DFT results

compound & space group & system & method & remark & result & experimental value \\
\hline
TiVInC & P63mc & (11-20) surface, 6.1 Å film & r²SCAN & - & density of states N(E) averaged over approximately E_F ± 0.2 eV 0.595 states/eV per atom & - \\
(110) YAg2Al2 surface & P4/nmm & 8.5 Å slab & r²SCAN & - & density of states N(E) averaged over approximately E_F ± 0.2 eV 0.552 states/eV per atom & - \\
(110) Zr2ZnIn surface & P4/mmm & 6.4 Å slab & PBEsol & doubtful & density of states N(E) averaged over approximately E_F ± 0.2 eV 1.089 states/eV per atom & - \\
(100) Sr2O5I surface & C2 & 9.1 Å slab & PBEsol & - & density of states N(E) averaged over approximately E_F ± 0.2 eV 0.524 states/eV per atom & - \\
(010) WMoGeSi3 surface & Cmcm & 7.9 Å slab & GAM & - & density of states N(E) averaged over approximately E_F ± 0.2 eV 0.515 states/eV per atom & - \\
(100) CaAl4 surface & I4/mmm & 10.7 Å slab & HSE06 & - & density of states N(E) averaged over approximately E_F ± 0.2 eV 0.267 states/eV per atom & - \\
(101) Hf4IrAs surface & P4/mcc & 6.3 Å slab & MS-PBEl & - & density of states N(E) averaged over approximately E_F ± 0.2 eV 0.905 states/eV per atom & - \\
CoPt & P4/nmm & - & PBEsol & - & density of states N(E) averaged over approximately E_F ± 0.2 eV 0.997 states/eV per atom; Fermi velocity averaged over the Fermi surface 3.767 10⁵ m/s; spin polarisation near the Fermi level -50.12 %; maximum spin magnetic moment on a single atom 1.855 μB & CoPt (CuAuI type, P4/mmm): ordered moment = 1.6 μB (for Co, ordered) \\
Au4In2Sb & R-3m & - & LDA & - & density of states N(E) averaged over approximately E_F ± 0.2 eV 0.411 states/eV per atom & - \\
(11-20) PdCo2NiGe2 surface & P3m1 & 6.0 Å slab & optB86b-vdW & - & density of states N(E) averaged over approximately E_F ± 0.2 eV 0.896 states/eV per atom; spin polarisation near the Fermi level -27.53 %; maximum spin magnetic moment on a single atom 0.849 μB & - \\
La8Zn & - & (110)-oriented film, approximately 8 Å thick, {100} in cubic notation, with cerium replacing the outermost lanthanum & PBEsol & - & density of states N(E) averaged over approximately E_F ± 0.2 eV 4.941 states/eV per atom; spin polarisation near the Fermi level 66.19 %; maximum spin magnetic moment on a single atom 1.137 μB & - \\
(100) PtZn3 surface & Pmmn & 8.7 Å slab & r²SCAN+SOC & - & density of states N(E) averaged over approximately E_F ± 0.2 eV 0.323 states/eV per atom & - \\
(100) Ta4CS5 surface & C2/m & 14.6 Å slab & PBEsol & - & density of states N(E) averaged over approximately E_F ± 0.2 eV 0.257 states/eV per atom & - \\
(100) YZrAs surface & I4/mmm & 4.0 Å slab & PBEsol & - & density of states N(E) averaged over approximately E_F ± 0.2 eV 1.390 states/eV per atom & - \\
(11-20) Ta2BP surface & P6_3/mmc & 8.3 Å slab & r²SCAN & - & density of states N(E) averaged over approximately E_F ± 0.2 eV 0.500 states/eV per atom & - \\
(10-10) TiNb2C surface & P6_3/mmc & 5.3 Å slab & PBEsol & - & density of states N(E) averaged over approximately E_F ± 0.2 eV 0.983 states/eV per atom & - \\
(010) La4RuAu surface & C2/c & 12.7 Å slab & vdW-DF2 & - & density of states N(E) averaged over approximately E_F ± 0.2 eV 1.193 states/eV per atom & - \\
CaScSe2 & R-3m & - & r²SCAN & - & density of states N(E) averaged over approximately E_F ± 0.2 eV 0.487 states/eV per atom; Fermi velocity averaged over the Fermi surface 4.636 10⁵ m/s & - \\
(111) Ni2As surface & Fm-3m & 12.5 Å slab & r²SCAN & - & density of states N(E) averaged over approximately E_F ± 0.2 eV 0.880 states/eV per atom & - \\
NbRuP & Pnma & (001) surface, 7.1 Å film & r²SCAN & - & density of states N(E) averaged over approximately E_F ± 0.2 eV 0.757 states/eV per atom & - \\
(110) MnRuNiAl surface & F-43m & 8.2 Å slab & r²SCAN & - & density of states N(E) averaged over approximately E_F ± 0.2 eV 0.629 states/eV per atom; spin polarisation near the Fermi level 26.34 %; maximum spin magnetic moment on a single atom 3.933 μB & - \\
YC (yttrium monocarbide) & C2/m & (010) face, 3.5 Å slab & r²SCAN & - & density of states N(E) averaged over approximately E_F ± 0.2 eV 0.819 states/eV per atom & - \\
Mo2Pd3 & I4/mmm & (110) surface, 3.8 Å film & PBEsol & - & density of states N(E) averaged over approximately E_F ± 0.2 eV 1.179 states/eV per atom & - \\
(10-10) Y2SnC surface & P6_3/mmc & 9.3 Å slab & r²SCAN & - & density of states N(E) averaged over approximately E_F ± 0.2 eV 0.392 states/eV per atom & - \\